* Ag1 N3 Nb2 O3 Th1 (space group R3, No. 146): HSE06 electronic permittivity 7.95, lowest optical vibration at Γ -86 cm⁻¹, highest vibration at Γ, with the longitudinal shift 971 cm⁻¹
* In1 P1 Si2 (space group P2₁, No. 4): r²SCAN+rVV10 net moment 0.0 μB per atom
* Ca9Sn3O2 (space group P-3m1): r2SCAN energy of formation -1.4 eV per atom
* Ga4 Ge1 In4 Si1 Te8 (space group P4̄, No. 81), temperature: 300: Boltzmann equation in r²SCAN+rVV10 mean lattice thermal conductivity at 300 K by the Boltzmann equation in r2SCAN 3.38 W/(m K), lattice thermal conductivity in its worst direction at 300 K by the Boltzmann equation in r2SCAN 3.17 W/(m K), ratio of the best direction's lattice thermal conductivity to the worst's at 300 K by the Boltzmann equation in r2SCAN 1.10, mean width of the phonons, as a share of their frequency, at 300 K by the Boltzmann equation in r2SCAN 1.00 %, share of the lattice thermal conductivity that is tunnelling between modes at 300 K by the Boltzmann equation in r2SCAN 2.00 %
* Al9 Co2 Sr1 (space group I4₁/amd, No. 141): r2SCAN phonon-limited resistivity at 300 K along the best direction in r2SCAN 38.74 μΩ cm
* B2 Ta2 V1 (space group P4/mbm, No. 127), (310) surface plane: r2SCAN work function 4.4 eV
* orthorhombic magnesium silicon nitride (space group Pna2₁, No. 33): r2SCAN volume 11 Å³ per atom
* Al2 Ge3 Os3 (space group P4̄n2, No. 118), (111) surface plane: r2SCAN surface energy 2.2 J/m²